compound	symmetry	case	functional	remark	result
VTe	Cmcm	-1.2% uniaxial strain along [100]	GGA-PBEsol	-	lattice parameter along the a axis 4.156 angstrom; unit cell dimension b 7.230 angstrom; c-axis lattice parameter 5.503 angstrom; density 7.172 g/cm³; average nearest-neighbor distance 2.759 angstrom; longest V–X distance (X = first-shell neighbor) 2.777 angstrom
Ga2TeS	R3m	-3% uniaxial strain along [1-100], other dimensions held	r2SCAN+D3(BJ)	doubtful	effective mass of electrons 0.19 mₑ
Mo₃Mn₅	P4/mmm, No. 123	-	PET-OMat-S (machine-learned potential)	-	formation enthalpy 0.10 eV per atom
CdGe3Zn2O6	Cmm2	-	rev-vdW-DF2	doubtful: so small a gap may close between the k-points	calculated band gap 0.06 eV
Au₆InSb	Pmm2, No. 25	+1.5% uniaxial strain along [100]	GGA-PBEsol	-	strain energy E_s 0.606 meV per atom; uniaxial stress (+ tensile, − compressive) 0.970 GPa
SrHOBr	P6₃mc, No. 186	-	GGA-PBEsol	-	average volume per atom 19.6 Å³/atom
ordered AgSn₀.₅Ge₀.₅SiP₃	P1, No. 1	P1 order with 71% unlike pairs	r²SCAN	-	average volume per atom 21.0 Å³/atom
Au₂InSn	R-3m, No. 166	-	MACE-MPA-0 (machine-learned potential)	doubtful: it relaxed to a cell whose proportions differ from the given one's by over 8%	bulk modulus 55 GPa
LaAlSe2	Cm	-	HSE	-	E_onset (α = 10 μm⁻¹) 1.758 eV; reflectivity at 589 nm 35.48 %; index of refraction n for 589 nm light 3.770; imaginary refractive index (589 nm) 0.787; index of refraction n for 193 nm light 2.420; imaginary refractive index (193 nm) 2.258
TiFe₂Ga₅	I4/mmm, No. 139	-	r²SCAN	-	formation enthalpy -0.22 eV per atom
RuPt₂AgCu₄	R-3m, No. 166	+1.5% biaxial strain in the (11-20) plane	r²SCAN	-	magnetic moment per atom 0.29 μ_B/atom
Ir₂Ni	C2/m, No. 12	-	SevenNet-0 (machine-learned potential)	-	formation enthalpy 0.03 eV per atom
Na2Li2MoO4	C2/m	-	PET-OMat-S (machine-learned potential)	-	frequency of the lowest Γ-point optical mode (negative values denote imaginary frequencies) -224.4 1/cm
SmSnO	P4/nmm, No. 129	-	SCAN+rVV10	-	near-Fermi-level density of states (DOS, window half-width ≈ 0.2 eV) 0.963 states/eV per atom; electron spin polarization in an energy window around E_F 64.12 %; largest local spin magnetic moment μ_spin 5.101 μB
K2S5	C2/m	-	MACE-MPA-0 (machine-learned potential)	-	bulk modulus 17 GPa
Rb₃NbO₄	I-42m, No. 121	+1.5% biaxial strain in the (100) plane	HSE	-	calculated band gap 4.65 eV
FeCo₄Ga₃	R-3m, No. 166	-3% biaxial strain in the (0001) plane	MS-B86bl	-	magnetic moment per atom 0.71 μ_B/atom
HfCr₂In	P4/mmm, No. 123	-	r²SCAN	not the ground state	calculated band gap 0.00 eV
MgSn₂Br₆	C2/m, No. 12	-	DFT-LDA	without LO-TO splitting	maximum zone-center phonon frequency (no LO-TO splitting) 295 1/cm
ordered MgSn₀.₅Si₀.₅As₂	I-4, No. 82	+2% biaxial strain in the (100) plane, other dimensions held	GLLB-SC	-	calculated band gap 1.90 eV
VHfS₄	I-4, No. 82	spins alternating (110) planes	HSE12s	-	magnetic moment per atom 0.00 μ_B/atom
NbIr₂Al₃	P4/mmm, No. 123	on the lattice of NbNi2Al3	GGA-PBEsol	-	near-Fermi-level density of states (DOS, window half-width ≈ 0.2 eV) 0.218 states/eV per atom; VRH shear modulus G 144.1 GPa; VRH-averaged elastic modulus E 370.7 GPa; elastic stiffness coefficient c11 528.0 GPa; elastic stiffness coefficient c12 169.9 GPa; elastic stiffness coefficient c13 217.2 GPa
FeCoAl₂	P4/mmm, No. 123	-	GGA-PBEsol	without LO-TO splitting	maximum zone-center phonon frequency (no LO-TO splitting) 382 1/cm
Ga4NAs2Sb	R3m	-	AM05	doubtful: it includes the strain energy of another functional's geometry	formation enthalpy -0.08 eV per atom